{"compound": "acetylacetone (enol) adsorbed on bare WC(0001), ending in W", "system": "coverage 1.14 per nm², intact", "method": "r2SCAN+rVV10", "shortest bond from adsorbate C to surface W [Å]": 2.20, "shortest bond from adsorbate O to surface W [Å]": 2.06, "shortest bond from adsorbate H to surface W [Å]": 2.01, "largest change in C-O bond length on adsorption [Å]": 0.128, "largest-magnitude change in C-C bond length on adsorption (signed) [Å]": 0.074, "largest change in C-H bond length on adsorption [Å]": 0.053}